Computed values

Formula, Symmetry, Theory, Interband part of Im ε(ω) at a photon energy of 3 eV, Interband part of Im ε(ω) at a photon energy of 5 eV
intermetallic Sr2Ni5Zn12, R-3m, r2SCAN, 13, 5.4